## gaseous GeMeI, name: iodo(methyl)germanium
PBE0-D3(BJ)//ωB97X-D3(BJ) results
remark: not checked against measurements; probably a little low, as the bonds to iodine come out too short
vertical electron affinity: 1.11 eV
anion vertical detachment energy: 1.39 eV

## amorphous oxide with a metal composition of In:Ga:Zn = 3:1:2, In atom (bonded to 5 O; to 6 O without the defect; 2.48 Å from the defect) at an O vacancy holding one H (charge +1; as H on metal; the missing O was bonded to 2 In and 2 Zn; nearest metals Zn at 1.8 Å, In at 2.1 Å, In at 2.5 Å, Zn at 2.6 Å and In at 3.1 Å)
r2SCAN results
remark: not checked against measurements; a learned potential made the glass; without the cell's charged background, about 0.2 eV higher per unit of positive charge; with the core hole its sign may differ
initial-state In 1s binding-energy shift (relative to its element's mean in the defect-free film): -0.12 eV
initial-state In 1s binding-energy shift (relative to the same atom without the defect): 0.17 eV

## amorphous InGaZnO4 of low density (4.75 g/cm³), In atom (bonded to 4 O; 3.66 Å from the defect) at an O vacancy (charge +2; the missing O was bonded to 1 In, 1 Ga and 2 Zn; nearest metals Zn at 2.0 Å, Ga at 2.1 Å, Zn at 2.1 Å, In at 2.9 Å and Zn at 3.1 Å)
r2SCAN results
remark: not checked against measurements; a learned potential made the glass; without the cell's charged background, about 0.2 eV higher per unit of positive charge; with the core hole its sign may differ
initial-state In 1s binding-energy shift (relative to its element's mean in the defect-free film): 0.54 eV
initial-state In 1s binding-energy shift (relative to the same atom without the defect): 0.06 eV

## bare W(110), ordered monolayer of the phosphonic acid C8H19O3P (R-PO(OH)2 → RPO3H* + ½ H2, R = octyl), 4.04 molecules per nm², 2 per cell
rev-vdW-DF2 results
number of gauche bonds in the tails: 0 per cell
mean number of bonds to the surface: 3 per molecule
mean bond length from the molecule's O to the surface's W: 2.29 Å

## bare copper(111), reaction [C5H4N]* + Hf(OtBu)4 → OtBu* + [C5H4N]Hf(OtBu)3* (Hf(OtBu)4 = tetrakis(tert-butoxo)hafnium) at a full inhibitor layer of pyridine (bound by pyridine → C5H4N* + ½ H2; 4.7 per nm²), 1.48 nm² cell, gas at 10 Pa
transition-state theory on rev-vdW-DF2//r²SCAN+rVV10 results
remark: not checked against measurements; a surface atom is drawn up, over an unknown barrier; from a constrained structure, not a true saddle; the final products' energy is unknown; with estimated vibrations
log10 of the net rate per site in s⁻¹, ignoring competing reactions (150 °C): -51.9
log10 of the net rate per site in s⁻¹, ignoring competing reactions (250 °C): -42.9
log10 of the net rate per site in s⁻¹, ignoring competing reactions (350 °C): -36.7

## α-cristobalite SiO2(101) with 4.9 single silanols per nm², band of the O-H stretch of OH bonded to Si (2 modes per cell) at the reacting site before the step O-H* + InMe3 → O-InMe2* + CH4, 1.6 nm² cell
r²SCAN+rVV10 results
remark: such values missed their lab check in r2SCAN+rVV10
harmonic wavenumber (intensity-weighted mean): 3773 cm-1
anharmonic wavenumber (Morse estimate): 3582 cm-1
harmonic wavenumber with D in place of H: 2747 cm-1

## Ba-doped polar orthorhombic HfO2 (Pca2₁) with Ba on 3.12% of cation sites and charge-compensating vacancies on 1.56% of O sites, (111) film at -3% biaxial strain, one quasi-random Hf31BaO63 cell, uniform polarization reversal through the tetragonal structure
HSE06 on r²SCAN+rVV10 geometries results
remark: not checked against measurements; the tetragonal structure is no minimum here, so the path may pass by others
switching barrier: 76.8 meV per formula unit

## gas-phase dissociative ionization e⁻ + SnCl3(NEtMe) → SnCl2(NEtMe)⁺ + Cl + 2 e⁻
PBE0-D3(BJ)//ωB97X-D3(BJ) results
remark: not checked against measurements
thermochemical threshold energy at 0 K: 11.11 eV

## second intermediate in the aqueous cleavage of the Al-O bond of Al(OH)2(H2O)-OSi(OH)3 (a cluster model of a silicate of Al) by NH2OH (by its O), 3 further explicit waters, etchant at 1 mol/L, a path on which the metal first binds the new group; at this point: with the bond whole and a new group other than water on the metal
ωB97M-V/SMD//B3LYP-D4 results
Al-O Wiberg bond order (bond to the leaving group): 0.30
intrinsic atomic orbital charge on the central Al: 1.45 e
intrinsic atomic orbital charge on the leaving O: -0.87 e

## N dangling bond (backed by two Si) near the interface of Si3N4 on the polar faces of GaN, 2.7 Å into the amorphous Si3N4 from interface 1, the Ga face, (0001), of GaN against Si3N4, total charge 0, reaction: N• + H2 → N-H + H
LC-ωPBE + transition-state theory with a kT/h prefactor results
remark: one path at one site in one model; the bonds that change differ from those named; the released atom ends up bonded, not free; not checked against measurements
log10 of the zero-point-corrected forward rate per second (at 125 °C): 4.9
log10 of the zero-point-corrected forward rate per second (at 400 °C): 8.4
log10 of the zero-point-corrected reverse rate per second (at 125 °C): -14.5
log10 of the zero-point-corrected reverse rate per second (at 400 °C): -3.1

## dissociative electron attachment to gas-phase ZrI producing Zr⁻ and I
CCSD(T)//ωB97X-D3(BJ) results
remark: not checked against measurements; includes a large, rough spin-orbit shift; a ground state's spin is unsure; an atom's spin-orbit lowering may be too small
thermochemical threshold energy at 0 K: 2.71 eV

## splitting of surface-bound SiHOC(CH3)(CHC(CH3)(O)) into surface-bound acac and SiH fragments on the NiSi2(111) slab terminated by silicon, acac: acetylacetonate
harmonic transition-state theory on optB88-vdW//rev-vdW-DF2 results
remark: the same calculation in rev-vdW-DF2 missed its lab check on barriers
log10 of the forward rate constant in s⁻¹ (200 °C): 0.2
log10 of the forward rate constant in s⁻¹ (300 °C): 2.6
log10 of the forward rate constant in s⁻¹ (400 °C): 4.3
log10 of the backward rate constant in s⁻¹ (300 °C, per site at unit coverages): 6.4

## Si–Si bond cleavage in the SiGe cluster model Si(GeH3)(SiH3)(OH)-SiH3 by F⁻ in aqueous solution, 3 further explicit waters, etchant at 1 mol/L, associative path
B3LYP-D4/C-PCM results
remark: this method missed its lab check
Gibbs energy rise at 25 °C (between the two points that set ωB97M-V's barrier): 94.0 kJ/mol

## hydroxylated α-Al2O3(0001) surface (15.3 bridging OH nm⁻²), reaction O-H* + MoOCl4 → O-MoOCl3* + HCl (first ligand exchange), 1.37 nm² cell
transition-state theory on RPBE//r²SCAN+rVV10 results
remark: r2SCAN+rVV10 missed its lab check on barriers; a lower path may exist; the products lie above the transition state
log10 of the rate of crossing the barrier in s⁻¹ (from the gas at 1 Torr, per free site, 300 °C): -7.8
log10 of the rate of crossing the barrier in s⁻¹ (from the gas at 1 Torr, per free site, 400 °C): -6.5

## β-Si3N4(0001) with 6.0 NH2 and 6.0 NH per nm², loss peak (mostly the scissor of NH2 bonded to Si) in the infrared difference spectrum (after less before, reacting groups only, field normal to the surface, 20 cm-1 line width) of the step N-H* + SiH2I2 → N-SiH2I* + HI, 1.5 nm² cell
r²SCAN+rVV10 results
remark: not checked against measurements; the product may have lower forms
infrared intensity lost (per cell, as that of one line of the same height): 30 km/mol

## balanced reaction RuO4(g) + 4 HCOOH(g) ⟶ Ru(s) + 4 H2O(g) + 4 CO2(g)
optB88-vdW//rev-vdW-DF2 results
remark: this method missed its lab check, putting depositions too far uphill
electronic reaction energy: -6.23 eV
reaction free energy with each gas at 1 bar (200 °C): -8.12 eV
reaction free energy with each gas at 1 bar (300 °C): -8.50 eV
reaction free energy with each gas at 1 bar (400 °C): -8.89 eV